DFT results

HSE06 gives monoclinic barium strontium silver oxide BaSr$_2$Ag$_3$O$_6$ (space group C2/m, No. 12) a density of states within about 0.4 eV of the Fermi energy of 0.123 states/eV per atom.
r2SCAN gives cubic barium scandium zirconium oxide Ba$_2$ScZrO$_6$ (space group Fm$\bar{3}$m, No. 225) a density of states within about 0.4 eV of the Fermi energy of 0.711 states/eV per atom.
HSE06 predicts that Cr$_\text{V}$ in tetragonal vanadium ruthenium silicide VRu$_2$Si (space group P4/mmm, No. 123) (site fraction 1/8) (remark: doubtful) has a density of states within about 0.4 eV of the Fermi energy of 0.158 states/eV per atom and a total magnetic moment per cell of 9.044 μB.
PBEsol gives Ba substituting for La in La2Ni2Au (space group Cmmm) (8.33% Ba) a density of states within about 0.4 eV of the Fermi energy of 0.741 states/eV per atom.
r2SCAN gives Ta$_\text{Mo}$ in tetragonal molybdenum silicide Mo$_2$Si (space group I4/mcm, No. 140) (site fraction 1/16) a density of states within about 0.4 eV of the Fermi energy of 0.680 states/eV per atom.
LAK gives neutral As$_\text{Cd}$ (4-fold site) in rhombohedral potassium cadmium arsenide KCd$_4$As$_3$ (space group R$\bar{3}$m, No. 166) (calculated in a cell of 32 atoms) a density of states within about 0.4 eV of the Fermi energy of 0.112 states/eV per atom.
rev-vdW-DF2 predicts that Zn substituting for Sn in Pd6AlSn2 (space group P-62m) (25% Zn) has a density of states within about 0.4 eV of the Fermi energy of 0.396 states/eV per atom.
PBEsol predicts that CaMg2Zn9 (space group C2/m) has a density of states within about 0.4 eV of the Fermi energy of 0.280 states/eV per atom.
PBEsol gives monoclinic La-Sc-Ni-Sn compound LaScNi$_2$Sn$_2$ (space group C2/m, No. 12) a density of states within about 0.4 eV of the Fermi energy of 0.607 states/eV per atom.
BEEF-vdW predicts that BaSrCaLaTe4 (space group P2/m) has a density of states within about 0.4 eV of the Fermi energy of 1.225 states/eV per atom and an energy of mixing ΔE$_{mix}$ (reference states: Ba$_2$CaLaTe$_4$ and Sr$_2$CaLaTe$_4$, both in space group P2/m) of 5.353 meV/atom.
SOGGA gives neutral B$_\text{i}$ in tetragonal vanadium ruthenium molybdenum oxide VRuMo$_2$O$_{10}$ (space group P4, No. 75) (calculated in a cell of 28 atoms) a density of states within about 0.4 eV of the Fermi energy of 0.312 states/eV per atom, a spin polarisation in the vicinity of the Fermi level of 40.91 %, a total magnetic moment per cell of 2.647 μB and a largest single-site spin moment (m$_{max}$) of 1.170 μB.
PBEsol predicts that Cr$_\text{Ti}$ (15-fold site) in hexagonal pentatitanium trisilicide (site fraction 1/20) has a density of states within about 0.4 eV of the Fermi energy of 0.740 states/eV per atom, a spin polarisation in the vicinity of the Fermi level of 4.37 % and a largest single-site spin moment (m$_{max}$) of 1.523 μB.
PBEsol gives neutral V$_\text{Zn}$ in tetragonal Ni-Zn compound Ni$_3$Zn (space group I4/mmm, No. 139) (calculated in a cell of 32 atoms) a density of states within about 0.4 eV of the Fermi energy of 1.241 states/eV per atom, a spin polarisation in the vicinity of the Fermi level of -35.55 %, a total magnetic moment per cell of 8.847 μB and a largest single-site spin moment (m$_{max}$) of 0.479 μB.
OFR2 predicts that tetragonal Ca-Nb-Pd compound CaNbPd$_6$ (space group P4/mmm, No. 123) (remark: doubtful) has a density of states within about 0.4 eV of the Fermi energy of 0.483 states/eV per atom.
PBEsol gives orthorhombic Mg-In-Bi compound MgInBi (space group Pnma, No. 62) (remark: doubtful) a density of states within about 0.4 eV of the Fermi energy of 0.226 states/eV per atom.
r2SCAN predicts that a neutral Se-on-Co antisite (4-fold site) in Co5Se8 (space group I-4m2) (26-atom cell) has a density of states within about 0.4 eV of the Fermi energy of 0.492 states/eV per atom.
r2SCAN predicts that tetragonal Mn-Pd-Ga compound MnPd$_2$Ga (space group P4/mmm, No. 123) has a density of states within about 0.4 eV of the Fermi energy of 0.419 states/eV per atom, a spin polarisation in the vicinity of the Fermi level of -34.32 % and a largest single-site spin moment (m$_{max}$) of 4.081 μB.
HISS predicts that hexagonal Pt-Au-Cu compound Pt$_2$AuCu (space group P6$_3$/mmc, No. 194) has a density of states within about 0.4 eV of the Fermi energy of 0.327 states/eV per atom.
PBEsol gives neutral V$_\text{Sc}$ (site 3 of 3) in rhombohedral scandium nitride Sc$_5$N$_4$ (space group R$\bar{3}$m, No. 166) (calculated in a cell of 36 atoms) a density of states within about 0.4 eV of the Fermi energy of 0.241 states/eV per atom.
r2SCAN+rVV10 gives neutral V$_\text{Cr}$ in cubic Cr-Cu compound CrCu$_7$ (space group Fm$\bar{3}$m, No. 225) (calculated in a cell of 32 atoms) a density of states within about 0.4 eV of the Fermi energy of 0.345 states/eV per atom, a spin polarisation in the vicinity of the Fermi level of -0.73 %, a total magnetic moment per cell of 12.57 μB and a largest single-site spin moment (m$_{max}$) of 3.559 μB.
WC gives Ni$_\text{V}$ in AlB2-type vanadium diboride (space group P6/mmm, No. 191) (site fraction 1/8) a density of states within about 0.4 eV of the Fermi energy of 0.397 states/eV per atom.
PBEsol predicts that Rh substituting for Ir in LaCuIrGe2 (space group I-4m2) (1 in 5) has a density of states within about 0.4 eV of the Fermi energy of 0.647 states/eV per atom.
HSE12s predicts that A15 Mo3Si (space group Pm-3n) has a density of states within about 0.4 eV of the Fermi energy of 0.406 states/eV per atom.
r2SCAN+D3(BJ) predicts that Se$_\text{S}$ (site 2 of 5) in triclinic Hf$_2$S$_5$TaTe (space group P1, No. 1) (site fraction 1/20) (remark: doubtful: the cells may differ in a second way, such as a distortion that only some of them made, so their differences needn't come from the stated change) has a density of states within about 0.4 eV of the Fermi energy of 0.247 states/eV per atom.